## RbSrBi intermetallic (P4/nmm, tetragonal)
r2SCAN+rVV10 results
formation energy from the elements: -0.9 eV per atom

## magnesium indium selenide (MgIn2Se4) (I-4, tetragonal)
an optimally tuned hybrid (PBE-based) results
short-range HFX fraction α_SR (tuned): 33.3 %
⟨r²⟩ − ⟨r⟩² of the Wannier function used for tuning: 2.38 Å²